1. TiNiIn (P6_3/mmc): DFT (LDA) cell volume per atom 14.8 Å^3/atom